Task: estimate the RPBE result for MnCoRuSn (F-43m) (remark: on (110)).
Answer: potential of zero charge (RPBE) -0.40 V and double-layer capacitance (RPBE) 18.1 μF/cm²